DFT results

BiPdTe (P2$_{1}$3) by anisotropic Eliashberg theory in PBEsol → critical temperature within the anisotropic Migdal–Eliashberg formalism 0.2 K [expt.: superconducting temperature 1.2 K]